{"compound": "F diffusing along the Ir(111)/TiN(111) CSL interface (Ti termination)", "system": "16:13 coincidence cell, rotation angle 13.9°, TiN strained by 0.8% and 0.8%", "method": "DFT (PBEsol)", "remark": "the same calculation in r2SCAN missed its lab check; an idealized interface", "energy of the substitutional F above the most stable state of F there [eV]": 0.23, "energy of the interstitial F above the most stable state of F there [eV]": 0.00}
{"compound": "grain-boundary diffusion of F in the fcc Rh Σ5 (001) twist boundary", "method": "DFT (PBEsol)", "remark": "the same calculation in r2SCAN missed its lab check", "energy of the substitutional F above the most stable state of F there [eV]": 0.00, "energy of the pair of substitutional F and a vacancy on Rh sites above the most stable state of F there [eV]": 0.85, "energy of the interstitial F above the most stable state of F there [eV]": 0.62}